At the transition-state theory on rev-vdW-DF2//r²SCAN+rVV10 level, octylphosphonic acid adsorbed on methylated amorphous SiO2 with 2.8 Si-CH3/nm² and 1.4 OH/nm² (model of SiOCH) (in-plane cell area 2.90 nm², pressure of the gas 10 Pa) (remark: not checked against measurements; one patch of a glass that a learned potential made; the slab may have a lower form) shows a log10 of the equilibrium fractional coverage by the intact molecule, ignoring reactions (250 °C) of -4.2.